formula & space group & theory & result \\
\hline
RbTl2In2 & I4/mmm & r²SCAN+rVV10 & bulk modulus K 27 GPa \\
SnAg5Pd6 & P2/m & r²SCAN & E_f -0.20 eV atom⁻¹ \\